We ran r²SCAN+rVV10 on monoclinic (P21/c) HfO2 with Mg on 3.12% of the cation sites and Mo on 3.12% of the cation sites (stress-free, one quasi-random Hf30MgMoO64 cell) and found that its mean Bader net atomic charge on magnesium is 1.77 e, its mean Bader net atomic charge on hafnium is 2.72 e, its mean Bader net atomic charge on molybdenum is 2.85 e and its mean Bader net atomic charge on oxygen is -1.35 e.

When (Mg, Sn)-codoped w-GaN with Mg on 4.17% and Sn on 4.17% of cation sites (no applied stress, one SQS realization with cell contents Ga$_{44}$Mg$_2$Sn$_2$N$_{48}$) is calculated with r²SCAN+rVV10, the mean Bader net atomic charge on magnesium is 1.70 e.